{"compound": "Si", "system": "substitutional Ag impurity, charge 0, spin 1/2, about Cs symmetry, nucleus: Si with 4 Si at 2.35 to 2.36 Å, 6.71 Å from the atom with the most spin, mean of 2 alike", "method": "r2SCAN on HSE06 geometries", "remark": "not the lowest state that a search found; not HSE06's ground state; may be spin-contaminated; sensitive to the k-mesh; rough, as it's sensitive to the k-mesh; the isotropic part lacks core polarization", "isotropic ²⁹Si hyperfine parameter A_iso [MHz]": -23.1, "axial spin-dipolar term b of the ²⁹Si A-tensor (A∥ = a_iso + 2b) [MHz]": -4.00}